Calculated properties

## melt-quenched amorphous InGaZnO4 (quench rate 3 K/ps), O atom (neighbours Ga at 1.93 Å (which has 4 O), Ga at 1.98 Å (5 O), Zn at 2.06 Å (4 O), In at 2.33 Å (6 O); 2.44 Å from the defect) at an O vacancy (charge 0; the missing O was bonded to 1 In, 1 Ga and 2 Zn; nearest metals Zn at 1.4 Å, Zn at 1.7 Å, In at 2.3 Å, Ga at 2.7 Å and Ga at 3.1 Å), 1 eV smearing, energy calibration from the experimental ZnO peak position
LAK with a full core hole on r2SCAN geometries results
remark: not checked against measurements; a learned potential made the glass; includes a lasting rearrangement of the glass
absolute height of the 1st of 3 peaks in the oxygen K-edge absorption spectrum: 1.41 Mb
O K-edge absorption cross section at the 2nd of 3 peaks: 0.66 Mb
O K-edge NEXAFS cross section at the 3rd of 3 maxima: 0.64 Mb

## In-Ga-Zn oxide (amorphous, 1:3:6 metal atomic ratio), O atom (neighbours Ga at 1.88 Å (which has 4 O), Zn at 1.98 Å (4 O), Zn at 2.10 Å (4 O), In at 2.25 Å (5 O)), pristine, quenched model 2, 1 eV broadening, energies calibrated against the measured ZnO peak
r2SCAN with a full core hole results
remark: not checked against measurements; a learned potential made the glass
absolute height of the 1st of 3 peaks in the oxygen K-edge absorption spectrum: 1.15 Mb
O K-edge absorption cross section at the 2nd of 3 peaks: 1.18 Mb
O K-edge NEXAFS cross section at the 3rd of 3 maxima: 0.46 Mb

## amorphous InGaO_x (In/Ga = 3/1), O atom (neighbours Ga at 1.86 Å (which has 4 O), In at 2.09 Å (6 O), In at 2.15 Å (6 O); 3.41 Å from the defect) at an O vacancy (charge +2; the missing O was bonded to 3 In and 1 Ga; nearest metals In at 2.4 Å, In at 2.4 Å, In at 2.7 Å, Ga at 3.0 Å and Ga at 3.5 Å), 1 eV smearing, energy calibration from the experimental ZnO peak position
r2SCAN with half a core hole results
remark: not checked against measurements; a learned potential made the glass; includes a lasting rearrangement of the glass
absolute height of the 1st of 2 peaks in the oxygen K-edge absorption spectrum: 0.95 Mb
O K-edge absorption cross section at the 2nd of 2 peaks: 1.10 Mb

## In-Ga-Zn oxide (amorphous, 10:1:1 metal atomic ratio), O atom (neighbours In at 2.08 Å (which has 5 O), In at 2.19 Å (5 O), In at 2.21 Å (5 O), In at 2.27 Å (5 O)), pristine, quenched model 1, 1 eV broadening, energies calibrated against the measured ZnO peak
r2SCAN with half a core hole results
remark: not checked against measurements; a learned potential made the glass
absolute height of the 1st of 2 peaks in the oxygen K-edge absorption spectrum: 1.14 Mb
O K-edge absorption cross section at the 2nd of 2 peaks: 1.02 Mb

## amorphous In2O3, O atom (of a hydroxyl; neighbours In at 2.17 Å (which has 6 O), In at 2.35 Å (6 O); H at 0.995 Å; 0.99 Å from the defect) at interstitial H (charge +1; as a hydroxyl; nearest metals In at 2.4 Å, In at 2.4 Å, In at 2.8 Å, In at 2.9 Å and In at 3.3 Å), 1 eV smearing, energy calibration from the experimental ZnO peak position
r2SCAN with a full core hole results
remark: not checked against measurements; a learned potential made the glass
absolute height of the 1st of 4 peaks in the oxygen K-edge absorption spectrum: 0.81 Mb
O K-edge absorption cross section at the 2nd of 4 peaks: 1.05 Mb
O K-edge NEXAFS cross section at the 3rd of 4 maxima: 1.11 Mb
O K-edge XAS intensity at the top of peak 4 of 4 (as a cross section): 0.40 Mb

## amorphous InGaO_x (In/Ga = 1/1), O atom (neighbours Ga at 1.89 Å (which has 4 O), In at 2.08 Å (4 O), In at 2.18 Å (5 O); 2.12 Å from the defect) at an O vacancy (charge +2; the missing O was bonded to 2 In and 1 Ga; nearest metals In at 2.2 Å, In at 2.4 Å, Ga at 2.8 Å, Ga at 3.1 Å and Ga at 3.4 Å), 1 eV smearing, energy calibration from the experimental ZnO peak position
r2SCAN with a full core hole results
remark: not checked against measurements; a learned potential made the glass; includes a lasting rearrangement of the glass
absolute height of the 1st of 4 peaks in the oxygen K-edge absorption spectrum: 0.94 Mb
O K-edge absorption cross section at the 2nd of 4 peaks: 0.70 Mb
O K-edge NEXAFS cross section at the 3rd of 4 maxima: 0.58 Mb
O K-edge XAS intensity at the top of peak 4 of 4 (as a cross section): 0.46 Mb

## amorphous In-Ga-Zn oxide (In:Ga:Zn = 2:1:2), O atom (neighbours Ga at 1.84 Å (which has 5 O), Ga at 1.85 Å (4 O), Zn at 2.12 Å (5 O), Zn at 2.29 Å (5 O)), defect-free, quenched sample 4, 1 eV broadening, energy scale calibrated to ZnO's measured peak
r2SCAN with a full core hole results
remark: not checked against measurements; a learned potential made the glass
absolute height of the 1st of 2 peaks in the oxygen K-edge absorption spectrum: 1.33 Mb
O K-edge absorption cross section at the 2nd of 2 peaks: 1.06 Mb